First-principles data

Crystal	Space group	System	Functional	Result
CaO3	Aea2	-	r2SCAN	K0 81 GPa
CsSbSe2	P21/c	-	HSE06	calculated direct band gap 2.12 eV
CaCo4(TeO3)4Cl2	C2/c	-	r2SCAN+U+rVV10	K0 43 GPa
CsHPO3F	P-1	-	r2SCAN	ρ_calc 3.38 g/cm^3; decomposition energy ΔEd (compound minus competing phases) -6 meV per atom; cohesive energy of the solid 4.55 eV/atom
Cu2GaBS4	I-4	-	HSE06	calculated direct band gap 3.05 eV; calculated band gap with SOC 3.05 eV
ordered Hf0.75Zr0.25O2(1 -1 1)	P1	-	r2SCAN	specific surface energy 1.42 J m⁻²
MnFe2Ga3	C2/m	-	r2SCAN	shear elastic modulus 64 GPa; E 165 GPa
La2B2C3	C2/m	non-spin-polarized	r2SCAN	formation energy from the elements -0.41 eV/atom